DFT results

A surface Ru atom (bonded to 9 Ru, and to C and W of the adsorbate; level with the adsorbate-free surface's top heavy atom; one of 2 alike) beside the adsorbed product of the step W(CO)5* → W(CO)4* + CO* (earlier: W(CO)6 dissociates at its bond to CO) on bare (0001)-oriented ruthenium surface (coverage 0.99 per nm²) was studied in r²SCAN ΔSCF on r²SCAN+rVV10 geometries (remark: its lab check passed, but had no case like this; the product may have lower forms), where its binding energy Eb of the ruthenium 3d5/2 level with respect to the Fermi energy after calibration to one experimental line equals 279.82 eV, its ΔEB(Ru 3d5/2) relative to the substrate line equals -0.17 eV, its initial-state contribution to the Ru 3d5/2 core-level shift relative to the substrate peak equals -0.22 eV and its ΔBE_final(Ru 3d5/2) vs. substrate peak equals 0.05 eV.